hydroxylated m-HfO2(001) at a bridging OH coverage of 7.6 nm⁻², F atom (bonded to Hf of the surface) of reacted ClF3 (split into ClF2 (on Hf and O) and F (on Hf)), adsorbed at a surface density of 0.95 × 10¹⁴ per cm²
functional: r2SCAN+rVV10
remark: other products may be lower
interatomic distance of the F-Hf bond (adsorbate to substrate): 1.98 Å
z − z(top heavy atom of the adsorbate-free surface): 0.8 Å